First-principles data

r2SCAN+rVV10 predicts that the reaction MoCp2H2 → C10H11Mo* + H* (by C-H scission; MoCp2H2 = bis(cyclopentadienyl)dihydridomolybdenum) on bare Ru(0001) surface (surface cell area 1.01 nm²) (remark: crowded by its periodic images) has a C–H separation at the saddle point for the bond that breaks of 1.64 Å, a lower bound on the saddle-point imaginary frequency of 890 cm⁻¹ and a ZPE contribution to the energy of the transition state measured from the separated reactants of -0.34 eV. PBE0-D3(BJ)//ωB97X-D3(BJ) gives the dissociative attachment of a free electron to SnH$_2$I (gas phase, products SnH$_2$⁻ and I) (remark: not checked against measurements) a thermochemical threshold E$_{th}$(0 K) of 0.62 eV. HSE06 on r2SCAN geometries gives an O atom (bonded to 2 In and 2 Zn; 3.40 Å from the defect) at an O vacancy (charge +2; the missing O was bonded to 2 In and 1 Ga; nearest metals In at 2.5 Å, Ga at 3.0 Å, In at 3.0 Å, Zn at 3.1 Å and In at 3.3 Å) in InGaZnO$_4$ (amorphous, low density, 5.53 g/cm³) (remark: such values missed their lab check; a learned potential made the glass) a ¹⁷O QCC (C_Q) of 2.42 MHz. r2SCAN+rVV10 gives wurtzite GaN doped with 33.3% Sc on the cation sites ((0001) film, 0% epitaxial strain, one Ga$_{32}$Sc$_{16}$N$_{48}$ SQS supercell) a cell volume normalised by the number of cation sites of 24.46 Å³, a lattice parameter ratio c/a of 1.573, an average internal parameter u of 0.3864 and an in-plane film stress, averaged over the two in-plane directions (tensile > 0) of 0.0 GPa. rev-vdW-DF2//r2SCAN+rVV10 gives the reaction Hf* + 4 F* + Hdmae(g) → Hf vacancy + HfF3(dmae)(g) + HF(g) (dmae = 2-dimethylaminoethoxide) at a top Hf atom (originally bonded to already come out onto the surface, 6.3 Å from its site, and has 6 F) on fluorinated monoclinic HfO2(-111), with 18.3 F per nm² (in a rebuilt form of the surface, 1.31 nm² cell) (remark: r2SCAN+rVV10 missed its lab check on which materials etch; the surface has many rebuilt forms, and lower ones may exist; the surface is metastable, as it has a lower form) a ΔE$_{rxn}$ per atom removed (overall reaction) of 2.00 eV. r2SCAN+rVV10 gives a free-standing (001) slab of polar orthorhombic (Pca21) ZrO$_2$ with 6 cation layers (ε$_{biaxial}$ = +3%, bare slab, polar axis ∥ [001], +/− faces defined by as-cut P) (remark: not checked against measurements; the film left that phase as it relaxed, and what it became depends on the search; the k-mesh can miss a band edge) an ionization potential (IP) on the positive-polarization side of 7.60 eV, an E$_{vac}$ − E$_{VBM}$ at the negative polar surface of 7.61 eV, an electron affinity (positive polarization face) of 3.65 eV, an electron affinity (EA) on the face with negative polarisation charge of 3.66 eV and a theoretical band gap (counting any surface states) of 3.95 eV. PBEsol ΔSCF on r2SCAN+rVV10 geometries predicts that a Cl atom (in AlCl3HHfO2; bonded to Hf; one of 2 alike) of the adsorbed product of the step Al-O-H* + HfCl4 → Al-O-HfCl3* + HCl (earlier: AlMe3 monomer binds at O-H and loses Me as CH4, then H2O replaces the grafted group's Me with OH, releasing CH4 (twice)) on SiO$_2$(101) (α-cristobalite, single SiOH: 4.9 nm⁻²) (adsorption density 0.61 nm⁻²) (remark: its lab check passed, but had no case like this; the product may have lower forms) has a Cl 2p3/2 BE (vs. E$_{vac}$ of the adsorbate-free surface, one-point calibration to experiment) of 204.33 eV. r2SCAN-D4//PBE0-D3(BJ) gives the gas-phase reaction SeHI → Se + HI (remark: not checked against measurements; the program warned about an electronic state; the products need a change of spin) a single-step barrier height in enthalpy at 298 K of 218.9 kJ/mol. r2SCAN+rVV10//rev-vdW-DF2 predicts that the reaction cyclo[CCCHCHCH]* → CHCHCHCC* on Si-terminated NbSi2(10-12) (remark: the same calculation in rev-vdW-DF2 missed its lab check; the surface itself rearranges) has an activation barrier relative to the adsorbed reactant of 2.07 eV. HSE06 on r2SCAN geometries predicts that an O atom (bonded to 2 In and 1 Ga; 3.73 Å from the defect) at interstitial H (charge -1; as a hydroxyl; nearest metals In at 2.4 Å, In at 2.5 Å, In at 2.6 Å, In at 2.9 Å and In at 3.1 Å) in amorphous In-Ga-Zn oxide (In:Ga:Zn = 10:1:1) (remark: such values missed their lab check; a learned potential made the glass; it may ionize in a larger cell; metals trap two of the electrons, and in HSE06 such forms are almost never as stable as charge +1) has a ¹⁷O QCC (C_Q) of 4.89 MHz. ωB97M-V//ωB97X-D3(BJ) predicts that the gas-phase dissociative ionization e⁻ + dmae → (CH3)2NCH2CH2 + O⁺ + 2 e⁻ (parent molecule: 2-dimethylaminoethoxyl radical) (remark: not checked against measurements; unsure, as CCSD(T) disagrees) has a thermochemical threshold E$_{th}$(0 K) of 17.84 eV. r²SCAN gives the Σ25 (430)[001] symmetric tilt grain boundary in fcc Rh a site-to-nucleus distance of the largest interstitial site of 2.15 Å. B2GP-PLYP-D3(BJ)//ωB97X-D3(BJ) gives gaseous RhCl2(OH) (name: dichloro(hydroxo)rhodium) (remark: not checked against measurements; a ground state's spin is unsure) an IP_ad of 9.59 eV and an electron affinity (adiabatic) of 3.43 eV. HSE06 gives P21/c Hf$_{0.5}$Zr$_{0.5}$O$_2$ with 18.8% of the cations replaced by Ti (zero pressure, one Hf$_{13}$Zr$_{13}$Ti$_6$O$_{64}$ SQS) an average low-frequency dielectric constant at constant strain of 21.6, a smallest eigenvalue of the static ε$_r$ tensor at zero strain change of 16.6, an intermediate principal component of the static permittivity tensor (clamped) of 21.7 and a maximum principal static dielectric constant, strain-clamped of 26.4. HISS predicts that oxygen vacancy in amorphous In–Ga–Zn–O (In:Ga:Zn = 1:3:6) (simulation cell of 154 atoms, sample ID 3, Fermi level at the conduction band bottom, energies vs. ½O$_2$) (remark: a learned potential made the glass; not checked against measurements) has a formation energy at the most stable site in charge state +2 of 4.21 eV and a formation energy at the most stable site in charge state 0 of 3.18 eV. TASK on r2SCAN geometries gives cubic SiC (3C, F-43m) with 6.25% of the carbon atoms replaced by arsenic (3.0×10²¹ cm⁻³) (without spin-orbit coupling, periodic arrangement of neutral dopant atoms, undoped bulk r2SCAN cell dimensions) (remark: the same calculation in HSE06 missed its lab check) a theoretical E$_g$(charged) − E$_g$(neutral) for the undoped host with as many extra electrons in jellium of -0.087 eV, an optical effective mass for the same electron doping modelled by a uniform neutralising background instead of dopants of 0.382 m_0 and an unscreened plasma frequency of the undoped host with the same number of electrons in a jellium background of 3.30 eV.